formula & symmetry & case & method & remark & result \\
\hline
the aqueous cleavage of the In-O bond of In(OH)2(H2O)-OSi(OH)3 (a cluster model of a silicate of In) by acid hydrolysis with H3O⁺ & - & 3 further explicit waters, etchant at 1 mol/L, hydrolysis & r2SCAN-D4/SMD//B3LYP-D4 & this method missed its lab check; includes the metal's uptake of water; the metal may hold too few waters; forms with a further bridge, which can be much lower, were left out & relative free energy of the product complex (PC) at 25 °C, with the sum of the isolated reactants set to zero -52.5 kJ mol⁻¹ \\
(101) surface of α-cristobalite SiO$_{2}$ with a single-silanol density of 4.9 nm⁻² & - & C atom (bonded to 2 H and 2 C; one of 3 alike) of intact adsorbed Y(EtCp)3, coverage 0.61 per nm² & r2SCAN ΔSCF on r2SCAN+rVV10 geometries & not checked against measurements & core-level C 1s binding-energy shift (relative to C bonded to 2 H and 2 C in gaseous Y(EtCp)3) -0.46 eV; initial-state part of the C 1s shift (relative to C bonded to 2 H and 2 C in gaseous Y(EtCp)3) 0.05 eV; final-state (screening) part of the C 1s shift (relative to C bonded to 2 H and 2 C in gaseous Y(EtCp)3) -0.51 eV \\
reaction Mo(N(CH3)2)4* + H* → Mo(N(CH3)2)3* + HN(CH3)2* on Si-terminated Mo5Si3(110) & - & - & RPBE//rev-vdW-DF2 & this method puts whole depositions too far uphill & ΔE$_{rxn}$ (species adsorbed separately) -0.25 eV \\
amorphous phase of In-Ga-Zn-O with 1:2:1 cation stoichiometry & - & O atom (neighbours Ga at 1.82 Å (which has 4 O), Ga at 1.87 Å (4 O), In at 2.24 Å (6 O); 2.72 Å from the defect) at an O vacancy holding one H (charge +1; as H on metal; the missing O was bonded to 2 Ga and 1 Zn; nearest metals Ga at 1.6 Å, Zn at 2.6 Å, Ga at 2.7 Å, Ga at 2.9 Å and Ga at 3.1 Å) & LAK ΔSCF on r2SCAN geometries & not checked against measurements; a learned potential made the glass; without the cell's charged background, about 0.2 eV higher per unit of positive charge & ΔBE(O 1s) relative to the O mean in the defect-free film 0.55 eV \\
short-circuited stack of SrO-terminated SrRuO$_{3}$(001) bottom electrode, tetragonal P4mm PbTiO$_{3}$ (001) film and Pd(001) top electrode & - & 17 cation planes thick, ending in TiO2, cubic perovskite SrRuO3 and fcc Pd strained to fit the film, abrupt single-domain model, polarized away from the top interface, planes counted from the interface that the polarization points away from & r2SCAN+rVV10 & not checked against measurements & cation ⟨q$_{Bader}$⟩ in cation layer 13 2.31 e; cation ⟨q$_{Bader}$⟩ in cation layer 14 1.43 e; cation ⟨q$_{Bader}$⟩ in cation layer 15 2.30 e; cation ⟨q$_{Bader}$⟩ in cation layer 16 1.43 e; cation ⟨q$_{Bader}$⟩ in cation layer 17 2.27 e \\
aluminum nitride (AlN) & - & pair made of a Ca substitutional on Al and a Ca substitutional on Al (CaAl–CaAl), charge -1, spin 1/2, about Cs symmetry, nucleus: N with 4 Al at 1.88 to 1.91 Å, 2.89 Å from the atom with the most spin, mean of 2 alike & PBEsol on HSE06 geometries & - & a$_{iso}$(¹⁴N) 0.46 MHz; nitrogen-14 anisotropic hyperfine parameter (A∥ − a)/2 1.12 MHz; e²Qq/h (¹⁴N) -0.33 MHz; Voronoi atomic spin population ρ 0.019 electrons \\
layered hexagonal phase of GaN containing zinc at 12.5% and tin at 12.5% of the cation sites, constrained to stay flat & - & stress-free, one quasi-random Ga36Zn6Sn6N48 cell & DFT (LDA) & not checked against measurements & a 3.326 Å; c-axis length 4.747 Å \\
diffusion of the Si self-interstitial along the Σ3 (112)[1-10] symmetric tilt grain boundary in fluorite CoSi2 & - & - & RPBE & not checked against measurements; the defect's lowest form includes an antisite, and might come apart & segregation energy relative to the same defect in bulk CoSi$_{2}$ (negative = favourable) -0.02 eV \\
C-type (bixbyite) In$_{2}$O$_{3}$(111) without adsorbates & - & Cl atom (bonded to O of the surface) of reacted Cl2 (split into Cl (on O) and Cl (on In)), coverage 0.56 per nm² & r2SCAN ΔSCF on r2SCAN+rVV10 geometries & its lab check passed, but had no case like this; other products may be lower; less sure, as electrons probably drifted into a level that the hole pulls down & Cl 2p3/2 binding energy (referenced to the vacuum level of the adsorbate-free surface, calibrated to one measured line) 205.44 eV \\
outward diffusion of H at the Mo/Si-terminated tetragonal MoSi2(110) surface & - & 1.9 H atoms/nm², from its most stable site 2.15 to 4.3 Å deep to that up to 2.15 Å deep & r2SCAN+rVV10 on rescaled rev-vdW-DF2 geometries & not checked against measurements & zero-point-exclusive overall barrier height 0.46 eV \\
amorphous In-Ga-Zn oxide (In:Ga:Zn = 2:3:1) & - & O atom (of a hydroxyl; neighbours Zn at 1.97 Å (which has 4 O), In at 2.14 Å (5 O), In at 2.55 Å (6 O); H at 0.974 Å; 0.97 Å from the defect) at interstitial H (charge +1; as a hydroxyl; nearest metals Zn at 2.3 Å, Ga at 2.6 Å, In at 2.6 Å, In at 2.7 Å and Ga at 2.9 Å) & DFT (r2SCAN) & such values missed their lab check; a learned potential made the glass & ¹⁷O quadrupolar coupling constant C_Q -4.35 MHz; η$_{Q}$ 0.62 \\
W & Im-3m & ordered alloy with La on 1 of 16 W sites, neutral W15La cell of symmetry Pm-3m, in tension along [100], other stresses relaxed & DFT (r2SCAN) & - & ε$_{trans}$ (⊥ load, ⊥ [010]) at ε$_{axial}$ = +15% -4.2 % \\
monoclinic HfO2 & P21/c & Ti on Hf's site next to a vacancy of O, on the O site with 4 Hf neighbours at a mean 2.20 Å, net spin 1 μB at charge -1 and 2 μB at charge -2 & hybrid DFT (HSE06) & - & ε(-/2-) − E$_{v}$ 5.20 eV; E$_{c}$ − ε(-/2-) 0.52 eV \\
gallium zinc oxide (amorphous, 2 Ga per 1 Zn) & - & O atom (bonded to 3 Ga; 2.64 Å from the defect) at an O vacancy holding one H (charge +1; as H on metal; the missing O was bonded to 2 Ga and 1 Zn; nearest metals Ga at 1.6 Å, Zn at 2.4 Å, Ga at 2.4 Å, Ga at 3.1 Å and Ga at 3.1 Å) & LAK on r2SCAN geometries & such values missed their lab check; a learned potential made the glass & ¹⁷O quadrupolar coupling constant C_Q 4.49 MHz \\
adsorbate-free rutile-type GeO$_{2}$(110) & - & ordered monolayer of the alcohol C12H26O (R-OH → RO* + H*, R = dodecyl, H* on a surface anion), 2.8 molecules per nm², 1 per cell & optB88-vdW on rev-vdW-DF2 geometries & not checked against measurements; sensitive to the slab's thickness & monolayer formation energy per molecule from the uncoated substrate and the vapor (negative values favorable) -2.87 eV \\
amorphous phase of In-Ga-Zn-O with 2:1:3 cation stoichiometry & - & In atom (bonded to 6 O; 3.59 Å from the defect) at interstitial H (charge -1; as a hydroxyl; nearest metals Zn at 2.3 Å, Zn at 2.4 Å, Ga at 2.7 Å, Zn at 2.9 Å and Ga at 3.0 Å) & DFT (r2SCAN) & such values missed their lab check, which had only other elements; a learned potential made the glass; it may ionize in a larger cell; metals trap two of the electrons, and in HSE06 such forms are almost never as stable as charge +1 & ¹¹⁵In C_Q 152 MHz; η$_{Q}$ 0.40 \\
complex of Zr_Mo and a nearby H adatom in unsupported monolayer 2H-MoTe$_{2}$ & - & - & r2SCAN+rVV10 & the same atoms are lower as another defect; not checked against measurements & formation energy when neutral (from hcp Zr, H2 gas and bcc Mo) -0.67 eV \\
initially bare hexagonal La2O3(0001), after replacing 5.8 O per nm² by 2 Cl each & - & 1.20 nm² cell & r2SCAN+rVV10 & a rebuilt layer, which a real surface needn't reach; from a provisional projection & baseline mean ICOHP per surviving La–O back bond, prior to modification, surface La that goes on to bond 2 added Cl -3.61 eV; mean ICOHP of the intact La–O back bonds after modification, for surface La bonded to 2 added Cl -4.13 eV \\
wurtzite CdS (P63mc) with I on 1.39% of the S sites (2.8×10²⁰ cm⁻³) & - & periodic array of neutral dopants, at the undoped r2SCAN+rVV10 lattice, no spin-orbit coupling & LAK on r2SCAN geometries & not checked against measurements & change in energy with doping of the lowest level arising from valence band edge splitting -0.234 eV; spectral weight of the lowest sublevel of the split valence band edge 8 %; valence band edge shift due to doping (second split component from the bottom) 0.006 eV; spectral weight of the second-lowest sublevel of the split valence band edge 91 % \\
beta-Si3N4 & P63/m & Ag on Si's site, charge +1, spin 2, about Cs symmetry, nucleus: Si with 4 N at 1.69 to 1.74 Å, 3.6 Å from the atom with the most spin, mean of 2 alike & r2SCAN on HSE06 geometries & the ground state is unsure; the isotropic part lacks core polarization & A$_{iso}$(²⁹Si) 5.60 MHz; ²⁹Si anisotropic HFCC A$_{aniso}$ (A∥ = A$_{iso}$ + 2A_aniso) 0.20 MHz \\
zirconium silicide (ZrSi$_{2}$) & Cmcm & Bi substitutional on Zr (BiZr) & DFT (r2SCAN) & not checked against measurements & solution energy of Bi relative to bulk Bi and bulk Zr 5.89 eV \\
aqueous oxidation of the Si-H bond of Si-H on the dimer of a nine-atom cage cut from Si(100) and capped with H (a cluster model of silicon) by H2O2 with F⁻ & - & 3 further explicit waters, etchant at 1 mol/L, its parts already together, multistep oxidation & PBE0-D3(BJ)/SMD//B3LYP-D4 & this method missed its lab check & G(reactant complex) − G(separated reactants) at 25 °C 23.6 kJ mol⁻¹; relative Gibbs free energy of TS1 (Si-O bond forming and 2 H transfers, 25 °C, separated reactants set to zero) 82.0 kJ mol⁻¹; Gibbs free energy of the intermediate (adduct) relative to the separated reactants at 25 °C 72.0 kJ mol⁻¹; relative Gibbs energy of TS2 at 25 °C (forming H-O, breaking Si-H and O-O, transferring H, separated reactants = 0) 113.1 kJ mol⁻¹; relative free energy of the product complex (PC) at 25 °C, with the sum of the isolated reactants set to zero -380.5 kJ mol⁻¹ \\
bilayer of SnSSe (S-Sn-Se from the bottom) in AbC BaC stacking & - & sites lettered from the bottom, anions in capitals & DFT (LDA) & not checked against measurements & energy measured from that of the AbC AcB stacking sequence -15.26 meV per unit cell; distance from the top atomic plane of the lower layer to the bottom atomic plane of the upper layer 2.696 Å; change in electrostatic potential from the bottom vacuum to the top vacuum 417.3 mV; rigid-layer shear (C) mode frequency 24.0 cm-1; rigid-layer breathing mode frequency 32.5 cm-1 \\
product complex of the gas-phase ligand exchange Rh(acac)(cod) + AlCl3 → Rh(cod)Cl + Al(acac)Cl2 & - & singlet; acac: acetylacetonate, cod: 1,5-cyclooctadiene & ωB97X-D3(BJ) & - & distance between the Rh and O atoms whose bond is broken in the reaction 4.54 Å; Rh-O MBO (bond broken on reaction) 0.00; distance between the Al and Cl atoms whose bond is broken in the reaction 2.34 Å; Al-Cl MBO (bond broken on reaction) 0.57; rhodium–chlorine distance for the bond that the reaction forms 2.38 Å; Rh–Cl Mayer BO (bond made in the reaction) 0.57 \\